Calculated properties

According to DFT-PBEsol, Ti6Sb2O (space group C2/m) has a Debye temperature (elastic) of 344.6 K.
At the SG4 level, Y3Pd2Al (space group P4/mmm) shows a density of states N(E) averaged over approximately EF ± 0.2 eV of 0.641 states/eV per atom.
At the DFT (r2SCAN) level, Mg4ZnS4Se (space group R3m) shows a formation energy of -1.49 eV atom⁻¹.
According to hybrid DFT (HSE06), Li2BeSiTe4 (space group P1) (+3% biaxial strain in the (001) plane) has a theoretical minimum vertical band gap of 1.374 eV.
According to hybrid DFT (HSE06), MnBi2O6 (space group P-31m) (lattice fixed to that of MgBi2O6) has a net spin moment of 0.35 μB/atom.
At the MACE-MPA-0 (machine-learned potential) level, BaBi2O4 (space group Fd-3m) shows a mean atomic volume of 20.2 Å^3/atom.
According to MACE-MPA-0 (machine-learned potential), Ta3SnC (space group Cmcm) has a mean atomic volume of 16.0 Å^3/atom.
According to DFT-PBEsol, Cu5Zn4Tl (space group P4/mmm) (remark: without LO-TO splitting) has an ω_max(Γ) of 204 cm^-1.
At the rVV10 level, C6H14N4O4Te2 (space group P-1) shows a minimum optical phonon frequency ω_min at the Γ point (imaginary modes negative) of 41.73 cm^-1.
According to TM, Li5SbO4 (space group C2/m) has a density of states N(E) averaged over approximately EF ± 0.2 eV of 0.378 states/eV per atom.
According to DFT-PBEsol, HfNi7 (space group P-6m2) has a density of states N(E) averaged over approximately EF ± 0.2 eV of 1.573 states/eV per atom, a near-EF spin polarization of -39.54 % and a maximum site-projected spin moment of 0.277 Bohr magnetons.
According to DFT (r2SCAN), Ta2NbW2Si4 (space group C2/m) has a density of states N(E) averaged over approximately EF ± 0.2 eV of 0.444 states/eV per atom.
According to MACE-MPA-0 (machine-learned potential), Fe4PtAl5 (space group P4/mmm) (remark: without LO-TO splitting) has an ω_max(Γ) of 344 cm^-1.
According to DFT (r2SCAN), Zr2TiCo2Si3 (space group Cmc21) has a density of states N(E) averaged over approximately EF ± 0.4 eV of 0.731 states/eV per atom.
According to r²SCAN+D3(BJ), Lu2S3 (space group Pnma) (remark: doubtful: it includes the strain energy of another functional's geometry) has a formation energy of -2.38 eV atom⁻¹.
At the LAK level, ordered Cd0.6Zn0.4S (space group I-4m2) shows a formation energy of -1.00 eV atom⁻¹.